Q: What does GGA-PBE give for Pb2SeTe [Pm] (remark: doubtful)?
A: The directionally averaged hole effective mass (harmonic mean) is 0.149 m_0.

Task: estimate the GGA-PBE result for Hf2ZrTi2N5 (hafnium zirconium titanium nitride) [Cm] (-2.4% biaxial strain in the (010) plane).
Answer: cell parameter a 9.706 Å, lattice parameter b 4.505 Å, lattice parameter c 6.870 Å, crystal density 9.585 g/cm³, nearest-neighbor distance averaged over all atoms 2.135 Å and d_min(N–first shell) 2.107 Å

Q: What does PET-MAD-S 1.6 (machine-learned potential) give for VSiC2 [P3m1]?
A: The volume per atom is 11 Å3/atom.

Q: What does HSE06@PBE give for Sr2BiAsO6 [I4/m]?
A: The theoretical band gap is 2.7 eV.

Task: estimate the GGA-PBEsol result for ZrW3O8 [P-4m2] (remark: doubtful).
Answer: DOS near E_F (about ±0.4 eV) 0.408 states/eV per atom

Task: estimate the GGA-PBE result for CdSc2S4 (cadmium scandium sulfide) [I-4].
Answer: static dielectric constant ε_0 9

Q: What does GGA-PBEsol give for CdSe (cadmium selenide) [P63/mmc] (on the lattice of CdS) (remark: doubtful: the gap is so narrow that the bands may be crossed or inverted)?
A: The theoretical min. direct gap is 0.423 eV.
As measured, unstrained CdSe (P63mc) has a band gap of 1.7 eV (300 K).

Q: What does PBE+D3(BJ) give for TaMo3S7Te [Cm] (-1% biaxial strain in the (100) plane)?
A: The energy difference ΔE with respect to the unstrained lattice is 3.063 meV/atom and the mean in-plane stress (negative in compression) is -2.503 GPa.